First-principles data

When Be3ZnO4 (Amm2) is calculated with LDA, the CBM effective mass is 0.46 m₀.
When ScInGa2O6 (P-3m1) is calculated with GGA-PBE, the CBM effective mass is 0.30 m₀.
We ran GGA-PBE on TaNbV2O10 (Pm) and found that its CBM effective mass is 1.34 m₀.
We ran rVV10 on orthorhombic GeS (remark: doubtful) and found that its CBM effective mass is 0.57 m₀.
We ran r²SCAN on CdMnTe2 (P3m1) (remark: not the ground state) and found that its CBM effective mass is 1.00 m₀.
When K4ZnAsP (R3m) is calculated with GGA-PBE, the CBM effective mass is 0.25 m₀.
When SnGe3S2Se2 (Pm) is calculated with rVV10, the CBM effective mass is 0.33 m₀.
When GaP3O9 (Cc) is calculated with r2SCAN+D3(BJ), the CBM effective mass is 0.56 m₀.
When MgCdIn4S8 (F-43m) is calculated with r²SCAN, the CBM effective mass is 0.17 m₀.
We ran LDA on ScYO3 (Cm) and found that its CBM effective mass is 2.24 m₀.
When cubic perovskite LiBaH3 is calculated with GGA-PBEsol, the CBM effective mass is 0.37 m₀.
When a sheet of rhombohedral Bi2Te3 (R-3m) (1 layer) is calculated with r2SCAN+D4, the CBM effective mass is 0.11 m₀.
When CdZnGeS4 (Imma) is calculated with r²SCAN, the CBM effective mass is 0.18 m₀.
When In3Al2GaN6 (P31m) is calculated with GGA-PBE, the CBM effective mass is 0.11 m₀.
We ran PBE+D3(BJ) on In2SeS (R3m) and found that its CBM effective mass is 0.11 m₀.
We ran PW91 on Cd3HgSeS3 (Pm) and found that its CBM effective mass is 0.06 m₀.
We ran LDA on CrSiTe3 (R-3) and found that its CBM effective mass is 0.90 m₀.
When ScAl2InO6 (R3) is calculated with GGA-PBEsol, the CBM effective mass is 0.41 m₀.
We ran GGA-PBE on an ultrathin sheet of GeSe and found that its CBM effective mass is 0.20 m₀.
We ran RPBE on Rb2CaCdCl6 (P4/mmm) and found that its CBM effective mass is 0.45 m₀.
We ran vdW-DF on SnGe2SeTe2 (P3m1) and found that its CBM effective mass is 0.26 m₀.
When Zr3TiO8 (I-42m) is calculated with GGA-PBE, the CBM effective mass is 2.80 m₀.
When Cd4Zn4Se3Te5 (Pm) is calculated with r²SCAN, the CBM effective mass is 0.10 m₀.
When ordered W0.5Mo0.5O3 (Pmn21) is calculated with rev-vdW-DF2, the CBM effective mass is 0.77 m₀.